Simulation summary

DFT-r2SCAN run on 4H-SiC, Si-site Au, 4H host, defect of charge -3 at the Si site having 4 C atoms between 1.89 and 1.90 Å away (remark: such values missed their lab check; the frozen core may make Si's shifts 10 to 20% too large) finished: average initial-state Si 2p core-level shift (CLS, binding-energy scale) from pristine bulk for 7 atoms in the shell 3.1 Å from the defect center, lower in value of the shell's 2 environments = -1.40 eV, initial-state Si 2p core-level binding energy shift relative to the pristine crystal, averaged over 4 atoms at 3.1 Å from the defect center (higher value of 2 inequivalent site types at that distance) = -1.34 eV